DFT results

Formula  Space group  Case  Method  Remark  Result
Rh substituted at the Cu position in non-crystalline Cu₅₀Zr₅₀  -  site average  r2SCAN meta-GGA  this method missed its lab check; a learned potential made the glass; some hops end in hardly any well; sites were chosen for an easy hop of the host's atom  activation energy offset from copper self-diffusion by vacancy hopping (migration energy difference minus vacancy binding energy) -0.14 eV
O₂ adsorbed on tetragonal MoSi₂(110) with mixed Mo/Si termination  -  -  detailed balance with unit sticking on r²SCAN+rVV10//rev-vdW-DF2  the same calculation in rev-vdW-DF2 missed its lab check on binding energies; some starts fell apart, so it may be short-lived  log10 k_des (s⁻¹) at 200 °C -11.5; log10 k_des (s⁻¹) at 300 °C -6.6; log10 k_des (s⁻¹) at 400 °C -3.2
gas-phase reaction SiH3N(C(CH3)(NCH3))(CH3) → SiHN(C(CH3)(NCH3))(CH3) + H2  -  -  r²SCAN-D4//PBE0-D3(BJ)  the same calculation in ωB97M-V missed its lab check on main-group barriers  activation enthalpy of an individual reaction step at 298 K 212.7 kJ/mol
surface reaction SiCl₃OCH₃_ads → CH₃O_ads + SiCl₃_ads on TaSi₂(10-12), Si termination  -  -  rev-vdW-DF2  not checked against measurements  reaction energy at infinite separation of the adsorbed species -0.78 eV
gaseous SiMe3(OPh)⁺  -  doublet, cation of: trimethyl(phenoxy)silane  ωB97X-D3(BJ)  -  net Hirshfeld charge on the Si atom 0.48 e; Hirshfeld charge on each CH3 ligand -0.02 e; Hirshfeld charge on the phenoxo ligand 0.58 e; Hirshfeld spin population ρ_spin(Si) 0.01; Hirshfeld spin population on each methyl ligand 0.01; Hirshfeld spin population on the phenoxo ligand 0.98
isolated neutral Ti–Fe diatomic system  -  lowest state found, E(AB) − E(A) − E(B)  scalar-relativistic LDA  not checked against measurements  potential energy of interaction with the atoms 0.5 Å apart 1037.8 eV; potential energy of interaction with the atoms 0.6 Å apart 522.5 eV; potential energy of interaction with the atoms 0.7 Å apart 271.8 eV; potential energy of interaction with the atoms 0.8 Å apart 147.1 eV; potential energy of interaction with the atoms 0.9 Å apart 81.15 eV; potential energy of interaction with the atoms 1 Å apart 43.45 eV
SiH₂Cl₂ adsorbed on hydroxylated wurtzite ZnO(0001) with 5.6 bridging OH per nm²  -  coverage 0.92 per nm², reacted: split into SiH2Cl (on O) and Cl (on Zn), 1 Si-Cl bond opened  ωB97M-V//r²SCAN+rVV10  not checked against measurements; the slab has an unscreened polarization field; other products may be lower  E_ads for reactive adsorption from the gas phase (negative if exothermic) -3.21 eV
α-gallium mononitride  -  Fᵢ–Fᵢ, charge -1, spin 1/2, about Cs symmetry, nucleus: Ga with 4 N at 1.92 to 1.95 Å, 4.02 Å from the atom with the most spin, mean of 2 alike  HSE06 hybrid DFT  the isotropic part lacks core polarization  A_iso(⁶⁹Ga) -3.39 MHz; ⁶⁹Ga anisotropic hyperfine parameter b (A∥ = a + 2b) 0.96 MHz
hydrogen-terminated germanium (111) with one Ge-H bond per top-layer atom  -  etch step (*Ge)3GeF + HF(g) → (*Ge)2GeF2 + *GeH (HF breaking the Ge-Ge back bond), 1.25 nm² surface cell  r²SCAN+rVV10  this method missed its lab check on barriers  E_act (adsorbed reactants → TS) 1.96 eV; barrier height relative to the separated reactants 1.49 eV; reverse barrier 1.25 eV
the gas-phase insertion NbI5 + SiCl2 → Nb(SiCl2I)I4  -  -  ωB97X-D3(BJ)  -  R_Nb–I (reacting bond in reactant 1) 2.60 Å; Mayer bond index for the Nb-I bond that reacts in the first reactant 1.27; q(Nb) (Hirshfeld, reactant 1) 0.46 e
SiF₂I* → SiF₂* + I* on the Ni/Si-terminated NiSi(010) surface (lattice parameters b < a < c)  -  -  rev-vdW-DF2  this method missed its lab check  transition-state energy relative to the adsorbed reactant 0.20 eV
Cu substituting for Co at the coincidence interface of Si-terminated CoSi2(111) with Ta-terminated WC-type TaN(0001)  -  one solute atom per 0.86 nm², with TaN strained -2.2% and -2.2% to fit a 7:12 surface-cell match at 10.9° rotation  r2SCAN meta-GGA  not checked against measurements; an idealized interface, with no sites tried inside the TaN  segregation energy at the most stable site, relative to a substitutional site in bulk CoSi₂ (negative = favorable segregation) 0.09 eV
H atom transfer from adsorbed CHCHC to the Al-terminated Al₃Ta(110) surface, leaving CCHC*  -  -  rev-vdW-DF2  this method missed its lab check; a much lower path may exist  transition-state energy relative to the adsorbed reactant 1.34 eV
gas-phase reaction HfCp2Cl2 + HF → HfCp2FCl + HCl  -  -  transition-state theory on PBE0-D3(BJ)  not checked against measurements; the barrier from the reactants' complex may be much higher  log10 k_eff (s⁻¹) per molecule at 100 Pa co-reactant pressure and 200 °C -0.2; log10 k_eff (s⁻¹) per molecule at 100 Pa co-reactant pressure and 300 °C 0.2; log10 k_eff (s⁻¹) per molecule at 100 Pa co-reactant pressure and 400 °C 0.5
amorphous mixed oxide of indium, gallium and zinc in the atomic proportions 10:1:1  -  O atom (bonded to 4 In at 2.12 to 2.24 Å), undefected host, quenched structure no. 1  r²SCAN with semicore states  such values missed their lab check; a learned potential made the glass  C_Q (e²qQ/h) of ¹⁷O -1.71 MHz
amorphous hydrogenated silicon carbonitride (a-SiCN:H) containing 21 at.% hydrogen (Si₄₆N₃₂C₂₆H₂₈ model)  -  one HCl molecule  transition-state theory on PBE0-D3(BJ) on r²SCAN+rVV10 geometries  not checked against measurements; the glass is a bond-switching model; for the intact gas, which may also react with the glass; may be too low, as a cell with no path isn't counted; uncertain by an order of magnitude or more; a real film may be far more permeable  log10 of the permeability in mol/(m s Pa) (dilute gas, 200 °C, median from one cell) -23.6; log10 of the permeability in mol/(m s Pa) (dilute gas, 400 °C, median from one cell) -21.0
an adlayer of atomic N on Rh(211)  -  1.07 nm² cell  optB88-vdW//rev-vdW-DF2  the surface itself rearranges; lies above a mixture of thinner and denser layers in rev-vdW-DF2  adsorbate formation energy averaged over the layer, 11.2 nm⁻², with the chemical potential set by N₂(g) 0.21 eV
one Y atom on free-standing monolayer h-BN with a six-atom hole (one ring) whose 6 rim atoms each carry one H  -  -  r²SCAN+rVV10  not checked against measurements; assumes that the spin changes freely  activation energy for penetration of the sheet from the site where it lands 0.59 eV
IGZO (ZnInGaO₄)  R3m, no. 160  Ca_{Ga}, modeled as ordered, q = -1 defects at 1E20/cm³, no phonon scattering by electrons or holes  PBEsol (partly with r²SCAN force constants) + T-matrix and Boltzmann transport  the same calculation in r2SCAN missed its lab check on dopants that give free carriers; the defect's scattering is probably a little low; the real, disordered material conducts heat much less well  lattice thermal conductivity perpendicular to the c axis at 300 K 22.7 W/(m K); c-axis lattice thermal conductivity κL at 300 K 17.2 W/(m K)
monoclinic (P21/c) HfO2 with Ti on 6.25% of the cation sites  -  clamped to the polar phase's (111) plane at +1% biaxial strain, in its own lowest orientation, one quasi-random Hf30Ti2O64 cell  r2SCAN meta-GGA  not checked against measurements; the monoclinic phase is strongly distorted  shortest lattice parameter of the pseudocubic cell 5.051 Å; intermediate pseudocubic lattice parameter 5.169 Å; longest pseudocubic lattice parameter 5.429 Å
COOH on the Sc/Si-terminated ScSi(010) surface (c < a < b setting)  -  -  rev-vdW-DF2  the program warned about an electronic state  closest O(ads)–Sc(surf) contact 2.14 Å; closest C(ads)–Sc(surf) contact 2.39 Å; maximum O–C bond distance in the adsorbate 1.35 Å; intra-adsorbate O–H bond length 0.99 Å
iridium (Ir)  Fm-3m, no. 225  free-standing (111) slab, 1.11 nm thick,, 5 layers of atoms, upper face decorated with ordered hydrogen adatoms (7.8 nm⁻²), J ∥ [1-21], T = 300 K  RPBE on rescaled r²SCAN geometries  not checked against measurements  width-normalized ballistic conductance 21.1 G₀/nm; ballistic conductance per unit area 1.46 ×10¹⁵ S/m²; bulk-normalized ballistic conductance per area 0.739; σ/σ_bulk in the constant relaxation time approximation with τ = τ_bulk 0.567; ballistic conductance normalised by that of the bare film for the same transport direction 0.844
cubic BAs  F-43m  C on B's site, neutral, 1 unpaired electron  r2SCAN meta-GGA  rough, as its electronic state depends on the k-points; sensitive to a small gap between the defect's levels  spring constant for stretching between carbon and the closest arsenic atom 6.0 eV/Å²; C–As stretching force constant for the 2nd to 4th nearest As atoms 4.2 eV/Å²
wurtzite BeO  P63mc  F on O's site, charge +1, no free-carrier scattering, averaged over directions  r²SCAN + T-matrix and Boltzmann transport  this method missed its lab check on dopants that give free carriers; the defect's scattering is probably a little low  concentration of defects at which the phonon thermal conductivity at 300 K falls by 10% 1.9e+19 cm^-3; concentration of defects at which the phonon thermal conductivity at 300 K falls by 50% 2.5e+20 cm^-3
amorphous In-Ga-Zn oxide (In:Ga:Zn = 4:1:1)  -  Ga atom (bonded to 4 O at 1.81 to 1.88 Å) (the lower in coupling of 2 such), defect-free, quenched sample 2  HSE06 on r²SCAN geometries  such values missed their lab check; a learned potential made the glass  NQCC C_Q for Ga-71 14.7 MHz
amorphous mixed oxide of indium, gallium and zinc in the atomic proportions 1:3:2  -  Ga atom (bonded to 4 O; 3.98 Å from the defect) at interstitial H (charge -1; as H on metal; nearest metals Ga at 1.5 Å, Zn at 2.5 Å, In at 2.5 Å, Ga at 3.0 Å and Zn at 3.4 Å)  HSE06 on r²SCAN geometries  such values missed their lab check; a learned potential made the glass; usually not the lowest form at this charge  NQCC C_Q for Ga-71 -16.1 MHz
gaseous MoOCl2⁻  -  doublet, anion of: dichlorooxomolybdenum  ωB97X-D3(BJ)  -  net Hirshfeld charge on the Mo atom 0.22 e; net Hirshfeld charge on the O atom -0.42 e; Hirshfeld charge q(Cl) per atom -0.40 e; Hirshfeld spin population ρ_spin(Mo) 0.92; Hirshfeld spin population ρ_spin(O) -0.03; Hirshfeld spin population per Cl atom 0.06
Si DB with Si_2O backbonding near the HfO₂/Si(001) interface  -  0.4 Å into the Si from interface 1, the upper (001) face of Si against HfO2, total charge 0, reaction: Si• + H2O → Si-OH + H  HISS  one path at one site in one model; the released atom ends up bonded, not free; an end point may not be fully relaxed; more than one step, with one saddle converged; not checked against measurements  transition-state energy, ETS, with the bare neutral dangling bond and H₂O in the gas phase as the energy zero 0.48 eV
the gas-phase dissociative electron attachment e⁻ + VO(OMe)2 → VO(OMe)⁻ + OCH3  -  -  CCSD(T)//ωB97X-D3(BJ)  not checked against measurements; some of this molecule's thresholds have a large triples correction  thermodynamic threshold (T = 0 K) 3.33 eV
Ce-doped polar orthorhombic (Pca2_1) ZrO₂ with Ce on 6.25% of cation sites, the dopants filling adjacent cation planes normal to the polar phase's c axis in turn  -  σ = 0, Zr₃₀Ce₂O₆₄ simulation cell, monodomain, direction 1 = longest axis, direction 3 = +P defined from the fluorite structure  r²SCAN+rVV10  -  clamped-ion piezoelectric constant e33 0.66 C/m2; e33, ionic part -2.51 C/m2; clamped-ion component C33 of the elastic tensor 416 GPa
monoclinic HfO2  P21/c  C on O's site next to F on O's site, charge +2, spin 1/2, on the O site with 3 Hf at a mean 2.08 Å and the O site with 3 Hf at a mean 2.08 Å, about C1 symmetry, nucleus: C with 1 O at 1.45 Å and 2 Hf at 2.18 to 2.20 Å, part of the defect and with the most spin  PBEsol on HSE06 geometries  -  ¹³C isotropic hyperfine parameter a_iso 75.3 MHz; anisotropic ¹³C HFC A_aniso (A∥ = A_iso + 2A_aniso) 58.5 MHz; ∫(ρ↑ − ρ↓) dV over the atom's Voronoi cell 0.668 electrons
gas-phase reaction Sn(nPr)Cl3 → SnCl3 + nPr  -  -  a collision-limit estimate on ωB97M(2)//PBE0-D3(BJ)  not checked against measurements  upper bound on log10(k∞/s⁻¹) at 200 °C -11.9; upper bound on log10(k∞/s⁻¹) at 300 °C -6.3; upper bound on log10(k∞/s⁻¹) at 400 °C -2.4